[r2SCAN meta-GGA] Rh₅Y (No. 191), (30-31) surface: surface energy = 1.95 J/m2
[r2SCAN meta-GGA] Ge₄Si₅Sn (No. 82), (130) surface: surface energy = 1.27 J/m2
[r2SCAN meta-GGA] Au₂C₂NTi₄ (No. 164), (0001) surface: surface energy = 0.89 J/m2
[r2SCAN+rVV10] BrFeN₇₀W₄ (No. 1), (1-20) surface (remark: perhaps lowered by a distortion): surface energy = 0.41 J/m2